Calculated properties

Formula & System & Method & Remark & BE vs. interstitial H at depth 7.9 Å in Si (E_F at Si CB edge, positive = bound) [eV] \\
\hline
P_Si–H complex near the Si(001)/HfSiO4 interface & 3.2 Å into the silicon from its upper (001) interface with HfSiO4 (interface 1) & DFT-HSE06 & one site in one model; not checked against measurements & 1.34 \\